DFT results

compound & symmetry & case & theory & remark & result \\
\hline
Mg$_2$Au$_2$Ag$_3$ (001) & No. 12 & 12.9 Å film & GGA-PBEsol & - & density of states within about 0.2 eV of the Fermi level 0.369 states/eV per atom \\
MgTiFe$_4$ & No. 216 & neutral titanium vacancy, 24-atom cell, from the pure elements & PET-OMat-S (machine-learned potential) & - & formation energy 3.9 eV \\
In$_3$GaTe$_2$Se$_2$ & No. 6 & ultrathin sheet, 1 layer & rVV10 & doubtful & ionization potential 5.8 eV \\
Ta2NiPtSi2 & P-4m2 & - & mBEEF & - & density of states within about 0.4 eV of the Fermi level 0.834 states/eV per atom \\
MoMnFeAl & F-43m & - & GGA-PBEsol & - & volume 12 Å³ per atom \\
B2 PdIn & - & - & LDA & - & density of states within about 0.4 eV of the Fermi level 0.346 states/eV per atom \\
Cr$_2$Hf$_2$C$_3$ (001) & No. 12 & 4.8 Å film & HSE & doubtful: it includes the strain energy of another functional's geometry & surface energy 1.9 J/m² \\
WNiP & P31m & - & r²SCAN & - & lattice constant a 5.796 Å; lattice constant c 3.767 Å \\